| compound | case | method | remark | result |
|---|---|---|---|---|
| the reaction Ru(CH3CH)Cp(CO)2* → RuCp(CO)2* + CH3CH* on Ru(10-11) | - | harmonic transition-state theory on rev-vdW-DF2 | this method missed its lab check on barriers; the barrier may be far too high, as the path may not begin at the reactant's lowest pose | log₁₀ of the forward rate constant kf (s⁻¹) at 200 °C 7.4; log₁₀ of the forward rate constant kf (s⁻¹) at 300 °C 8.4; log₁₀ of the forward rate constant kf (s⁻¹) at 400 °C 9.1; common logarithm of the rate constant of the back reaction in s⁻¹ per site, at 300 °C and unit coverages 3.1 |
| surface reaction CH(ads) + O(ads) → OH(ads) + C(ads) on Rh(211) | - | harmonic transition-state theory on RPBE//rev-vdW-DF2 | - | log₁₀(k1/s⁻¹), forward step, per site with θ = 1 for each adsorbed reactant, T = 200 °C 2.0; log₁₀(k1/s⁻¹), forward step, per site with θ = 1 for each adsorbed reactant, T = 300 °C 3.8; log₁₀(k1/s⁻¹), forward step, per site with θ = 1 for each adsorbed reactant, T = 400 °C 5.2; common logarithm of the rate constant of the back reaction in s⁻¹ per site, at 300 °C and unit coverages 1.6 |
| loss of one H atom from adsorbed CH₂CHCCH to the Mo(110) surface, leaving CHCHCCH* and H* | - | harmonic transition-state theory on rev-vdW-DF2 | this method missed its lab check on barriers | log₁₀ of the forward rate constant kf (s⁻¹) at 200 °C 9.1; log₁₀ of the forward rate constant kf (s⁻¹) at 300 °C 9.9; log₁₀ of the forward rate constant kf (s⁻¹) at 400 °C 10.4; common logarithm of the rate constant of the back reaction in s⁻¹ per site, at 300 °C and unit coverages 6.0; common logarithm of the reaction probability per molecule striking the surface from the gas at 300 °C 0.0 |
| NH₃(ads) → NH₂(ads) + H(ads) on MeCp-covered Ir(111) (1.2 MeCp/nm²) | supercell area of 1.61 nm² | harmonic transition-state theory on r²SCAN+rVV10//rev-vdW-DF2 | the same calculation in rev-vdW-DF2 missed its lab check on clean surfaces' barriers | log₁₀ of the forward rate constant kf (s⁻¹) at 200 °C 0.5; log₁₀ of the forward rate constant kf (s⁻¹) at 300 °C 2.6; log₁₀ of the forward rate constant kf (s⁻¹) at 400 °C 4.1; common logarithm of the rate constant of the back reaction in s⁻¹ per site, at 300 °C and unit coverages 5.4 |
| *SiClOCH(CH₃)₂ → *CH₃CH(CH₃)O + *SiCl on the Si-terminated (111) facet of C54-TiSi₂ | - | harmonic transition-state theory on r²SCAN+rVV10//rev-vdW-DF2 | the same calculation in rev-vdW-DF2 missed its lab check on barriers | log₁₀ of the forward rate constant kf (s⁻¹) at 200 °C 3.7; log₁₀ of the forward rate constant kf (s⁻¹) at 300 °C 5.1; log₁₀ of the forward rate constant kf (s⁻¹) at 400 °C 6.1; common logarithm of the rate constant of the back reaction in s⁻¹ per site, at 300 °C and unit coverages 7.8 |